Formula, Symmetry, Case, Method, Remark, Result, measured
Na2FeVO4, C2/m, -, GGA-PBE, doubtful, density of states within about 0.2 eV of the Fermi level 0.601 states/eV per atom, -
Li3Zn2, #166, -, SCAN, -, density of states within about 0.2 eV of the Fermi level 0.326 states/eV per atom, -
TiSe2, -, "sheet, +0.5% biaxial strain in its plane", r²SCAN, -, "density of states within about 0.2 eV of the Fermi level 0.163 states/eV per atom; energy relative to the unstrained cell 0.179 meV/atom; mean in-plane stress, positive in tension 0.434 N/m", -
NbRu2Al, #123, -, GGA-PBE, -, density of states within about 0.2 eV of the Fermi level 0.312 states/eV per atom; mean Fermi velocity 4.390 10⁵ m/s, -
gold, -, at a pressure of 16 GPa, r²SCAN, -, density of states within about 0.2 eV of the Fermi level 0.256 states/eV per atom; mean Fermi velocity 14.64 10⁵ m/s, -
LaAl2Ge2, P-3m1, -, r²SCAN, -, density of states within about 0.2 eV of the Fermi level 0.348 states/eV per atom, -
L11 CoPt, -, "-4.5% uniaxial deformation along [0001], cell otherwise fixed", GGA-PBE, -, density of states within about 0.2 eV of the Fermi level 1.040 states/eV per atom; mean Fermi velocity 3.935 10⁵ m/s; spin polarisation near the Fermi level -61.58 %; largest spin moment on one atom 1.831 μB, "unstrained CoPt (CuAuI type, P4/mmm): ordered moment 1.6 μB (for Co, ordered)"
CaOsO2Se, #123, -, GGA-PBE, -, density of states within about 0.2 eV of the Fermi level 0.434 states/eV per atom, -
TiW2NbSi4, #25, -, r²SCAN, -, density of states within about 0.2 eV of the Fermi level 0.411 states/eV per atom, -
La2AgZnSb4, P-4m2, -, LAK, -, density of states within about 0.2 eV of the Fermi level 0.180 states/eV per atom, -
Zr2CSi, #25, -, DFT-LDA, doubtful, density of states within about 0.2 eV of the Fermi level 0.351 states/eV per atom, -
CrFeB8, #10, -1.2% equibiaxial strain in (001), GGA-PBEsol, "doubtful: the average over energy may be far from the value at the Fermi level itself, and can even change the other way", density of states within about 0.2 eV of the Fermi level 0.217 states/eV per atom, -
W2Ga3, #83, -, GGA-PBEsol, -, density of states within about 0.2 eV of the Fermi level 0.480 states/eV per atom, -
TaSnS2Se2, #156, -, DFT-LDA, -, density of states within about 0.2 eV of the Fermi level 0.346 states/eV per atom, -
TiFeH2, Cmmm, -, DFT-LDA, doubtful, density of states within about 0.2 eV of the Fermi level 0.706 states/eV per atom, -
YTiGe, #129, -, r²SCAN, -, density of states within about 0.2 eV of the Fermi level 0.923 states/eV per atom, -
MnCoNi6, #12, +1% equibiaxial strain in (001), r²SCAN, -, density of states within about 0.2 eV of the Fermi level 0.883 states/eV per atom; spin polarisation near the Fermi level -66.89 %; largest spin moment on one atom 3.669 μB, -
CoFeB2, #38, -, GGA-PBE, -, density of states within about 0.2 eV of the Fermi level 0.627 states/eV per atom; mean Fermi velocity 2.053 10⁵ m/s; spin polarisation near the Fermi level -29.72 %; largest spin moment on one atom 0.973 μB, -
platinum dibismuthide, #139, -, r²SCAN+rVV10, -, density of states within about 0.2 eV of the Fermi level 0.441 states/eV per atom, -
Ti2NF2Cl, Pmmm, -1% uniaxial strain along [010], GGA-PBEsol, -, "density of states within about 0.2 eV of the Fermi level 0.428 states/eV per atom; energy relative to the unstrained cell 2.313 meV/atom; uniaxial stress, positive in tension -4.082 GPa", -
RuIr, #166, -, DFT-LDA, -, density of states within about 0.2 eV of the Fermi level 0.873 states/eV per atom; mean Fermi velocity 7.187 10⁵ m/s, -
Ni2RuCuAl2, P-4m2, at 20 GPa, GGA-PBE, -, density of states within about 0.2 eV of the Fermi level 0.798 states/eV per atom, -
alpha-nickel sulphide, -, +3.6% equibiaxial strain in (0001), AM05, -, "density of states within about 0.2 eV of the Fermi level 0.720 states/eV per atom; mean Fermi velocity 3.499 10⁵ m/s; energy relative to the unstrained cell 25.39 meV/atom; mean in-plane stress, positive in tension 8.588 GPa", -
TiReS2Se2, P-6m2, -2.25% biaxial strain in the (0001) plane, GGA-PBE, -, density of states within about 0.2 eV of the Fermi level 0.825 states/eV per atom, -